DFT results

crystal	symmetry	system	theory	remark	result
initially clean NiSi(010) (Pnma setting, b the shortest axis) after adsorption of 10.6 Br/nm²	-	removal of one surface atom as SiBr4(g), simulation cell with a 1.13 nm² cross-section parallel to the surface	r²SCAN+rVV10	not checked against measurements; a rebuilt layer, which a real surface needn't reach; an upper bound; the starting surface has a lower form	energy required for removal at the least strongly held site found, any ligands being taken from the surface 0.75 eV
the gas-phase dissociation InMe(SiMe3) → In(SiMe3) + CH3	-	-	ωB97M-V//ωB97X-D3(BJ)	not checked against measurements	bond dissociation energy at 0 K 1.47 eV
2H-WS2	P63/mmc	C on S's site next to interstitial H, 2H polytype, at the measured lattice, charge -1, C3v symmetry, local vibrational mode: the 4th highest of 4, 2-fold degenerate	r2SCAN	-	mode kinetic energy fraction on the defect C 0.85; mode kinetic energy fraction on the defect H 0.11
Na2Si2O5 (amorphous)	-	reaction Na-O + H2O → Na-OH + H-O of one molecule with one Na-O bond, at one 2.23 Å bond picked as typical, with the attacked Na bonded to 5 O, and the leaving O to 1 Si and 3 Na at angles of 97°, 97° and 134° to the bond, at the transition state	r²SCAN+rVV10	a learned potential made the glass; other bonds change too; the attacked bond doesn't fully break	Bader charge on Na at the site of attack 0.87 e; Bader effective charge of the departing O atom -1.46 e; Bader charge of the oxygen from the molecule -1.38 e; atoms-in-molecules (AIM) net charge of the transferred hydrogen 0.62 e
thermal-mode ALD Ir on Ir(111) (precursor: Ir(CH2CHCH2)3, co-reactant: N2O)	-	doses: 10 Pa for 2 s then 100 Pa for 10 s, with 5 s purges	a mean-field microkinetic model on optB88-vdW//rev-vdW-DF2 (worse than guessing on published processes)	this model missed its lab check; the precursor already loosens a ligand as it lands; the model has no sink for the precursor's carbon, so any that stays limits growth	low-temperature edge of the ALD window for temperatures scanned from 50 to 400 °C 225 °C
F interstitial in amorphous InGaZnO4	-	at a site where it rests at charge -1 as a fluoride ion, with F bonded to Zn at 2.08 Å, In at 2.20 Å, Zn at 2.39 Å, Zn at 2.50 Å, Fermi level at the conduction band minimum, against ½F2	HISS	a learned potential made the glass; not checked against measurements; one site in one model	E_f (q = -1) -3.78 eV
SiH2I* dissociation to SiH2* + I* at the (110) surface of molybdenum	-	-	RPBE//rev-vdW-DF2	not checked against measurements	energy of reaction with all species adsorbed separately -1.20 eV
Br atom loss from gaseous ZnFBr to form ZnF	-	-	CCSD(T)//ωB97X-D3(BJ)	not checked against measurements	bond dissociation energy at 0 K 3.92 eV
gaseous CaO	-	name: calcium monoxide	ωB97M-V//ωB97X-D3(BJ)	-	energy change of the cation on relaxation from the neutral geometry -0.21 eV; change in anion energy upon geometry optimization from the neutral structure -0.07 eV
the reaction CH3C(CH3)NH* → CH3C(CH3)N* + H* on N/Ti-terminated TiN(100)	-	-	optB88-vdW//rev-vdW-DF2	the same calculation in rev-vdW-DF2 missed its lab check	Ea from the adsorbed reactant 1.14 eV; TS energy vs. gas-phase reactant 0.01 eV
Si(001)-(2×1):H with one Ge atom in the nearest like top-layer position not directly bonded to the reaction site, which is itself not part of the H coverage	-	reaction SiHCl3(g) → SiHCl2* + Cl* (dissociative adsorption) at the two atoms of one dimer (bare Si and bare Si), cell cross-section 2.36 nm² parallel to the surface	r²SCAN+rVV10	-	ZPE correction to the activation barrier, relative to the adsorbed state -0.01 eV; change in the transition-state energy on including ZPE, versus separated reactants 0.00 eV; ZPE shift of the initial-state adsorption energy (before reaction) 0.01 eV; zero-point vibrational energy (ZPVE) correction to the reaction energy of the product relative to the separated reactants 0.03 eV
clean Pt(111)	-	tricarbonyl(trimethylenemethane)ruthenium adsorbed on a full inhibitor layer of ethanol (bound by EtOH → C2H5O* + ½ H2; 4.2 per nm²), cell footprint 1.67 nm²	rev-vdW-DF2//r²SCAN+rVV10	not checked against measurements; the reference layer relaxed to a lower form	adsorption energy for molecular (undissociated) adsorption, negative if favorable -0.38 eV
Rh2CaGe2	I4/mmm, #139	r2SCAN-relaxed structure	LAK + Boltzmann transport with a constant mean free path	the same calculation in r2SCAN missed its lab check; the mean Hall coefficient's sign depends on the scattering that is assumed	apparent carrier concentration from the magnitude of the mean Hall coefficient at 295 K 14.5 ×10²² cm⁻³; Hall mobility at 295 K divided by the mean free path in nm 0.234 cm² V⁻¹ s⁻¹
interstitial O2 molecule in 1:3:6 amorphous In-Ga-Zn oxide (ratio In:Ga:Zn)	-	in the configuration beside a void that for defect charge 0 is triplet-state O2, one oxygen atom having a 2.32 Å bond to zinc and the other no bond to a metal	r2SCAN	a learned potential made the glass; not checked against measurements, and a related check on crystals missed; one site in one model; includes a lasting rearrangement of the glass	(0/-2) defect level below the bottom of the conduction band 0.70 eV; (-1/-2) defect level below the bottom of the conduction band 0.54 eV
splitting of SiCl2CH3* into CH3* and SiCl2* on the NbSi2(10-12) surface with silicon as the outermost layer	-	-	r²SCAN+rVV10//rev-vdW-DF2	not checked against measurements	energy of reaction with all species adsorbed separately -0.06 eV
SnO2 (space group P42/mnm) with 3.12% of the Sn atoms replaced by Ge (8.6×10²⁰ cm⁻³)	-	regularly spaced neutral dopants, constrained to the pristine r2SCAN cell, no SO coupling	HSE06 on r²SCAN geometries	not checked against measurements	conduction band velocity renormalization v/v_undoped at the nominal Fermi level for one electron per dopant (corrected for Brillouin-zone folding) 1; spectral weight of the unfolded conduction band at the hypothetical EF for n = N_dopant 99 %; germanium admixture in the conduction band at the level reached if each dopant gave one electron 1.9 %; CB weight on replaced host atom (undoped, at EF for n = N_dopant) 1.8 %
CHF3 adsorbed on bare β-Ga2O3(010)	-	coverage 0.73 per nm², intact	r²SCAN+rVV10	the surface is metastable, as it has a lower form	shortest bond from adsorbate F to surface Ga 2.28 Å; largest C-F bond length change, adsorbed minus free molecule 0.032 Å; largest C-H bond length change, adsorbed minus free molecule -0.003 Å
gaseous SiMeI3⁺	-	doublet, rearranged, cation of: triiodo(methyl)silane	ωB97X-D3(BJ)	-	internuclear separation R(Si–C) 1.835 Å; closest Si-I distance 2.349 Å
amorphous 2:3:1 indium-gallium-zinc oxide	-	Zn atom (bonded to 4 O; 1.46 Å from the defect) at an O vacancy holding one H (charge -1; as H on metal; the missing O was bonded to 1 In, 2 Ga and 1 Zn; nearest metals Zn at 1.5 Å, Ga at 1.8 Å, Ga at 2.1 Å, Zn at 2.6 Å and In at 3.6 Å)	LAK on r²SCAN geometries	such values missed their lab check; a learned potential made the glass; metals trap two of the electrons, and in HSE06 such forms are almost never as stable as charge +1	⁶⁷Zn quadrupolar coupling constant C_Q 6.9 MHz
a-In2O3	-	In atom (bonded to 6 O; to 5 O without the defect; 2.61 Å from the defect) at interstitial H (charge +1; as a hydroxyl; nearest metals In at 2.6 Å, In at 2.8 Å, In at 2.9 Å, In at 3.2 Å and In at 3.3 Å)	r2SCAN	such values missed their lab check, which had only other elements; a learned potential made the glass; the sign means little, as η is near 1	C_Q(¹¹⁵In) 224 MHz; electric field gradient asymmetry parameter 0.92
PF3* dissociation to PF2* + F* at the (0001) surface of ruthenium	-	-	harmonic transition-state theory on rev-vdW-DF2	this method missed its lab check on barriers	log10(k1/s⁻¹), forward step, T = 200 °C 3.2; log10(k1/s⁻¹), forward step, T = 300 °C 4.9; log10(k1/s⁻¹), forward step, T = 400 °C 6.1; log10 kb (s⁻¹ per site, unit coverages) at 300 °C 3.9; log10 of the reactive sticking probability at 300 °C 0.0
gas-phase dissociation Sb(vinyl)3⁺ (rearranged) → Sb(vinyl)2⁺ + C2H3	-	-	ωB97M-V//ωB97X-D3(BJ)	not checked against measurements	reaction energy for dissociation at 0 K 3.23 eV
the gas-phase dissociation PBr → P + Br	-	-	PBE0-D3(BJ)//ωB97X-D3(BJ)	not checked against measurements	bond dissociation energy at 0 K 2.91 eV
MgO (B1) Σ3(22-1)/(001)[1-10] ATGB	-	-	r2SCAN	-	shortest distance between two magnesium atoms 2.53 Å; smallest Mg-O interatomic separation 1.92 Å; shortest distance between two oxygen atoms 2.80 Å
Pd2 cluster on Cu(100)	-	most favorable adsorption geometry found, cluster unreacted with the surface	RPBE	the same calculation in r2SCAN+rVV10 missed its lab check; this method wrongly makes the bulk metal magnetic	excess energy per atom relative to the bulk metal 0.14 eV
IrSrGe3	I4mm, #107	r2SCAN-relaxed structure	HSE06	-	ballistic conductance per unit area across the (001) plane 0.435 ×10¹⁵ S/m²; ballistic conductance per unit area across the (100) plane 0.321 ×10¹⁵ S/m²; ballistic conductance per unit area across the (110) plane 0.315 ×10¹⁵ S/m²; ballistic conductance per unit area across the (101) plane 0.357 ×10¹⁵ S/m²; ballistic conductance per unit area across the (111) plane 0.333 ×10¹⁵ S/m²
cation–anion co-doped tetragonal ZrO2 (P42/nmc) with Gd on 6.25% of cation sites and F on 3.12% of anion sites	-	zero external stress, random alloy modelled by one Zr30Gd2O62F2 SQS	r²SCAN+rVV10	this method missed its lab check	average low-frequency dielectric constant at constant strain 44.9; lowest eigenvalue of the clamped static dielectric tensor 19.4; intermediate principal component of the static permittivity tensor (clamped) 56.0; maximum principal value of the clamped static dielectric tensor (constant strain) 59.3
aqueous-phase rupture of the Si–O linkage by the HF/H3O⁺ pair in titanium silicate modeled as the cluster Si(OH)3-OTi(OH)3	-	3 more waters included explicitly, 1 mol dm⁻³ etchant with its components already associated, proceeds associatively	LC-ωPBE-D3(BJ)/SMD//B3LYP-D4	this method missed its lab check; includes the metal's uptake of water; the metal may hold too few waters; forms with a further bridge, which can be much lower, were left out	Gibbs free energy change for forming the third intermediate (adduct) from the isolated reactants at 25 °C 25.1 kJ mol⁻¹; ΔG(TS4) vs. separated reactants (Si-O breaks, H transfer, 25 °C) 42.3 kJ mol⁻¹; relative Gibbs energy of the post-reaction complex (25 °C, separated reactants as zero) 8.0 kJ mol⁻¹
amorphous InGaO_x (In/Ga = 1/2)	-	Ga atom (bonded to 4 O at 1.82 to 1.92 Å) (the lower in coupling of 2 such), melt-quench model no. 2, without defects	LAK on r²SCAN geometries	such values missed their lab check; a learned potential made the glass	⁷¹Ga NMR quadrupolar coupling parameter C_Q -12.5 MHz
TiO2 in the rutile structure with Sn occupying 1 of the Ti sites in 16 formula units	-	stress-free, space group Cm, the ideal rutile cell's axes a ≤ b	PBEsol	not checked against measurements; functionals disagree on whether it's polar; undoped rutile TiO2 comes out much too soft; includes local shifts around the defects	average polar shift of Ti in the a direction 0.010 Å; average b-axis polar displacement of titanium atoms 0.023 Å; average polar displacement of Ti along c 0.000 Å
WSi2	I4/mmm	Au migration by the vacancy mechanism, on W's site, paired with a vacancy of W, rich limits set by the pure elements or spontaneous vacancies, ignoring other compounds	optB86b-vdW on r²SCAN geometries	the same calculation in r2SCAN missed its lab check; may not be converged with the cell's size; an upper bound; diffusion in real samples may be far faster	Q with thermal equilibrium vacancies (W-rich limit) 8.96 eV; Q with thermal equilibrium vacancies (Si-rich limit) 8.04 eV
the gas-phase oxygen transfer MoO2F2 + CO → MoOF2 + CO2	-	-	ωB97X-D3(BJ)	-	first product's Hirshfeld charge on molybdenum 0.90 e; C–O internuclear separation for the new bond in the second-listed product 1.16 Å; C–O Mayer bond order in the second product (new bond) 2.11; q_Hirshfeld(C) in product 2 0.35 e